Calculated properties

When Sr8Ag2Si in No. 8 is calculated with r²SCAN, the average atomic basin volume of strontium from Bader analysis is 33.6 Å3, the average atomic basin volume of silver from Bader analysis is 67.2 Å3 and the average atomic basin volume of silicon from Bader analysis is 57.8 Å3.
We ran r²SCAN on Ca2NiCu3Sb4 in P-4m2 and found that its average atomic basin volume of calcium from Bader analysis is 15.0 Å3, its average atomic basin volume of nickel from Bader analysis is 16.6 Å3, its average atomic basin volume of copper from Bader analysis is 16.6 Å3 and its average atomic basin volume of antimony from Bader analysis is 28.6 Å3.
We ran r²SCAN+rVV10 on Ag3Hg2In3Te8 in P-4 and found that its average atomic basin volume of silver from Bader analysis is 25.5 Å3, its average atomic basin volume of mercury from Bader analysis is 29.8 Å3, its average atomic basin volume of indium from Bader analysis is 24.9 Å3 and its average atomic basin volume of tellurium from Bader analysis is 41.2 Å3.
When Y2MgSi2 in No. 127 is calculated with r²SCAN, the average atomic basin volume of yttrium from Bader analysis is 17.1 Å3, the average atomic basin volume of magnesium from Bader analysis is 12.6 Å3 and the average atomic basin volume of silicon from Bader analysis is 31.0 Å3.
When ZrP2S7 in Fddd is calculated with r²SCAN+rVV10, the average atomic basin volume of zirconium from Bader analysis is 12.6 Å3, the average atomic basin volume of phosphorus from Bader analysis is 9.9 Å3 and the average atomic basin volume of sulfur from Bader analysis is 27.5 Å3.
We ran r²SCAN on Pb8Zn(BO3)6 in No. 148 and found that its average atomic basin volume of lead from Bader analysis is 25.0 Å3, its average atomic basin volume of zinc from Bader analysis is 8.9 Å3, its average atomic basin volume of boron from Bader analysis is 1.6 Å3 and its average atomic basin volume of oxygen from Bader analysis is 14.8 Å3.
We ran r²SCAN+rVV10 on OsNF3 in Cmcm and found that its average atomic basin volume of osmium from Bader analysis is 10.4 Å3, its average atomic basin volume of nitrogen from Bader analysis is 11.5 Å3 and its average atomic basin volume of fluorine from Bader analysis is 12.2 Å3.
When HfRh5Si in P4/mmm is calculated with r²SCAN, the average atomic basin volume of hafnium from Bader analysis is 11.8 Å3, the average atomic basin volume of rhodium from Bader analysis is 16.5 Å3 and the average atomic basin volume of silicon from Bader analysis is 9.2 Å3.